IrSi (Pnma), dissolved Pt, rich limits set by the pure elements or spontaneous vacancies, ignoring other compounds by r2SCAN meta-GGA (remark: this method missed its lab check; this route is in doubt) -> activation energy for Ir-vacancy-mediated diffusion at equilibrium under Ir-rich conditions, referenced to the most stable site 4.88 eV, activation energy for Si-vacancy-mediated diffusion at equilibrium under Ir-rich conditions, referenced to the most stable site 4.14 eV, activation energy for Ir-vacancy-mediated diffusion at equilibrium under Si-rich conditions, referenced to the most stable site 3.42 eV, activation energy for Si-vacancy-mediated diffusion at equilibrium under Si-rich conditions, referenced to the most stable site 8.53 eV
IrO2 (P42/mnm), dissolved K, rich limits set by the pure elements or spontaneous vacancies, ignoring other compounds by RPBE on r2SCAN geometries (remark: the same calculation in r2SCAN missed its lab check; this route is in doubt) -> activation energy for Ir-vacancy-mediated diffusion at equilibrium under Ir-rich conditions, referenced to the most stable site 5.73 eV, activation energy for Ir-vacancy-mediated diffusion at equilibrium under O-rich conditions, referenced to the most stable site 3.90 eV